Computed values

When tetragonal Au2Sc (No. 139) is calculated with DFT (PBEsol), the volume is 17.8 Å³/atom.
We ran r2SCAN meta-GGA on cubic AgCNi3 (No. 221) (using the MgCNi3 cell parameters) and found that its calculated band gap is 0.00 eV.
When cubic BN (No. 216) (under biaxial strain of +2% in the (110) plane) is calculated with GFN1-xTB (tight binding), the hole mass (harmonic mean over directions) is 0.779 m_e, the energy relative to the unstrained cell is 14.18 meV/atom and the mean in-plane stress, positive in tension is 18.61 GPa.
We ran PET-OMAD-S (machine-learned potential) on ScPb3Se4 (Pm-3m) and found that its bulk modulus is 56 GPa.